Calculated properties

PBEsol+D3(BJ) run on P1 Rb1 Zn1 (space group P-6m2, #187), Se incorporated on the P sublattice, 1 in 12 (remark: doubtful: it includes the strain energy of another functional's geometry) finished: substitution energy E_sub = -0.28 eV
PBEsol+D3(BJ) run on Mg2Si (space group Fm-3m), Cl substituting for Si, 1 in 16 (remark: doubtful: it includes the strain energy of another functional's geometry) finished: substitution energy E_sub = -0.19 eV
r²SCAN-L run on D022 TaAl3 (space group I4/mmm), Pb substituting for Ta, 1 in 9 (remark: doubtful: it includes the strain energy of another functional's geometry) finished: substitution energy E_sub = 4.74 eV
PET-OMat-S (machine-learned potential) run on Al1 In2 (space group C2/c, #15), Ge incorporated on the Al sublattice, 1 in 8 finished: substitution energy E_sub = 0.02 eV
DFT-r2SCAN run on In2 Sn1 Te1 (space group I-42d, #122), Cd incorporated on the In sublattice, 1 in 16 finished: substitution energy E_sub = 0.51 eV
r²SCAN+D3(BJ) run on Pt3 S5 Se5 Ti2 (space group P1, #1), Sc incorporated on the Ti sublattice (next to 3 S and 3 Se), 1 in 4 finished: substitution energy E_sub = -0.65 eV
PET-OMAD-S (machine-learned potential) run on CdI2-type HfTe2, Ru incorporated on the Hf sublattice, 1 in 9 (remark: doubtful: it includes the strain energy of another functional's geometry) finished: substitution energy E_sub = 2.57 eV
DFT-r2SCAN run on Cl3 Fr1 Tl1 (space group Fm-3m, #225), Ga incorporated on the Tl sublattice (site 1 of 2), 1 in 8 finished: substitution energy E_sub = -1.46 eV